DFT results

Within r2SCAN, Ti5Zn2Ga5 (C2/m) is found to have an absorption cross section per unit volume of a small sphere in water from 400 to 700 nm of 14 μm²/μm³ and an absorption cross section per unit volume of a small sphere in water from 700 to 1350 nm of 4.8 μm²/μm³.